According to r²SCAN+rVV10, non-crystalline Al23.5Hf6Zr6Si1.9O62.8 (remark: a learned potential made the glass; this method failed its lab check; its conductivities tend to be low) has a κ$_{AF}$(300 K) of 1.05 W/m-K and a thermal diffusivity (300 K) of 0.428 mm²/s.

According to r²SCAN+rVV10, a-Si$_{0.64}$Ge$_{0.31}$P$_{0.05}$O$_{2.025}$ (remark: a learned potential made the glass; the cells have voids; this method failed its lab check; its conductivities tend to be low) has a κ$_{AF}$(300 K) of 0.741 W/m-K and a thermal diffusivity (300 K) of 0.434 mm²/s.

At the r²SCAN+rVV10 level, a-As$_5$Ge$_{26}$Sb$_{13}$Se$_{56}$ (remark: a learned potential made the glass; this method failed its lab check; its conductivities tend to be low) shows a κ$_{AF}$(300 K) of 0.157 W/m-K and a thermal diffusivity (300 K) of 0.117 mm²/s.

At the r²SCAN+rVV10 level, amorphous Ta51Si34Hf15 oxide (remark: a learned potential made the glass; this method failed its lab check; its conductivities tend to be low) shows a κ$_{AF}$(300 K) of 0.629 W/m-K and a thermal diffusivity (300 K) of 0.312 mm²/s.

According to r²SCAN+rVV10, a-SiBaAlO$_x$N$_y$ (Si:Ba:Al = 35:33:32, O:N = 76:24) (remark: a learned potential made the glass; this method failed its lab check; its conductivities tend to be low) has a κ$_{AF}$(300 K) of 0.618 W/m-K and a thermal diffusivity (300 K) of 0.334 mm²/s.

According to r²SCAN+rVV10, a-Zr$_{0.5}$La$_{0.3}$Hf$_{0.2}$O$_{1.85}$ (remark: a learned potential made the glass; this method failed its lab check; its conductivities tend to be low) has a κ$_{AF}$(300 K) of 0.848 W/m-K and a thermal diffusivity (300 K) of 0.355 mm²/s.

According to r²SCAN+rVV10, a-Se$_{46}$Si$_5$Te$_{49}$ (remark: a learned potential made the glass; this method failed its lab check; its conductivities tend to be low) has a κ$_{AF}$(300 K) of 0.133 W/m-K and a thermal diffusivity (300 K) of 0.112 mm²/s.

According to r²SCAN+rVV10, amorphous Hf48Ti22La20Ba10 oxide (remark: a learned potential made the glass; this method failed its lab check; its conductivities tend to be low) has a κ$_{AF}$(300 K) of 0.705 W/m-K and a thermal diffusivity (300 K) of 0.308 mm²/s.

According to r²SCAN+rVV10, amorphous Al45Y30Si25 oxide (remark: a learned potential made the glass; this method failed its lab check; its conductivities tend to be low) has a κ$_{AF}$(300 K) of 0.906 W/m-K and a thermal diffusivity (300 K) of 0.409 mm²/s.

At the r²SCAN+rVV10 level, a-Sb$_{37}$Se$_8$Te$_{55}$ (remark: a learned potential made the glass; this method failed its lab check; its conductivities tend to be low) shows a κ$_{AF}$(300 K) of 0.169 W/m-K and a thermal diffusivity (300 K) of 0.145 mm²/s.

According to r²SCAN+rVV10, amorphous Ge39Te33Se28 (remark: a learned potential made the glass; this method failed its lab check; its conductivities tend to be low) has a κ$_{AF}$(300 K) of 0.144 W/m-K and a thermal diffusivity (300 K) of 0.111 mm²/s.

At the r²SCAN+rVV10 level, a-C$_{26}$H$_{24}$O$_6$Si$_{44}$ (mass density 2.116 g cm⁻³) (remark: a learned potential made the glass; this method failed its lab check; its conductivities tend to be low) shows a κ$_{AF}$(300 K) of 0.625 W/m-K and a thermal diffusivity (300 K) of 0.357 mm²/s.

At the r²SCAN+rVV10 level, amorphous Hf54Si24Al11Mg11 oxide (remark: a learned potential made the glass; this method failed its lab check; its conductivities tend to be low) shows a κ$_{AF}$(300 K) of 0.734 W/m-K and a thermal diffusivity (300 K) of 0.312 mm²/s.

At the r²SCAN+rVV10 level, amorphous Si43La24Nb19Bi14 oxide (remark: a learned potential made the glass; this method failed its lab check; its conductivities tend to be low) shows a κ$_{AF}$(300 K) of 0.584 W/m-K and a thermal diffusivity (300 K) of 0.293 mm²/s.

According to r²SCAN+rVV10, amorphous Ge40Se52Te8 (remark: a learned potential made the glass; this method failed its lab check; its conductivities tend to be low) has a κ$_{AF}$(300 K) of 0.163 W/m-K and a thermal diffusivity (300 K) of 0.119 mm²/s.

According to r²SCAN+rVV10, a-Si$_{0.75}$Ti$_{0.25}$O$_2$ (remark: a learned potential made the glass; this method failed its lab check; its conductivities tend to be low) has a κ$_{AF}$(300 K) of 0.887 W/m-K and a thermal diffusivity (300 K) of 0.510 mm²/s.

According to r²SCAN+rVV10, a-SiAlO$_x$N$_y$ (Si:Al = 93:7, O:N = 9:91) (remark: a learned potential made the glass; this method failed its lab check; its conductivities tend to be low) has a κ$_{AF}$(300 K) of 1.48 W/m-K and a thermal diffusivity (300 K) of 0.710 mm²/s.

At the r²SCAN+rVV10 level, amorphous As32Se68 (remark: a learned potential made the glass; this method failed its lab check; its conductivities tend to be low) shows a κ$_{AF}$(300 K) of 0.150 W/m-K and a thermal diffusivity (300 K) of 0.113 mm²/s.

At the r²SCAN+rVV10 level, a-Sn$_{0.62}$In$_{0.26}$Zn$_{0.12}$O$_{1.75}$ (remark: a learned potential made the glass; this method failed its lab check; its conductivities tend to be low) shows a κ$_{AF}$(300 K) of 0.790 W/m-K and a thermal diffusivity (300 K) of 0.320 mm²/s.

According to r²SCAN+rVV10, a-Si–H (79 at.% Si and 21 at.% H, mass density 2.302 g cm⁻³) (remark: a learned potential made the glass; this method failed its lab check; its conductivities tend to be low) has a κ$_{AF}$(300 K) of 0.640 W/m-K and a thermal diffusivity (300 K) of 0.355 mm²/s.

According to r²SCAN+rVV10, a-C–H (95 at.% C and 5 at.% H, mass density 3.186 g cm⁻³) (remark: a learned potential made the glass; the glass is under strong stress; this method failed its lab check; its conductivities tend to be low) has a κ$_{AF}$(300 K) of 2.34 W/m-K and a thermal diffusivity (300 K) of 1.18 mm²/s.

At the r²SCAN+rVV10 level, a-Ge$_{31}$S$_5$Sb$_{30}$Se$_{34}$ (remark: a learned potential made the glass; this method failed its lab check; its conductivities tend to be low) shows a κ$_{AF}$(300 K) of 0.161 W/m-K and a thermal diffusivity (300 K) of 0.115 mm²/s.

At the r²SCAN+rVV10 level, amorphous Si64C36 at 2.368 g/cm³ (remark: a learned potential made the glass; this method failed its lab check; its conductivities tend to be low) shows a κ$_{AF}$(300 K) of 0.820 W/m-K and a thermal diffusivity (300 K) of 0.465 mm²/s.

According to r²SCAN+rVV10, a-Si–C–N–H (16 at.% Si, 48 at.% C, 22 at.% N and 14 at.% H, mass density 2.307 g cm⁻³) (remark: a learned potential made the glass; this method failed its lab check; its conductivities tend to be low) has a κ$_{AF}$(300 K) of 1.15 W/m-K and a thermal diffusivity (300 K) of 0.621 mm²/s.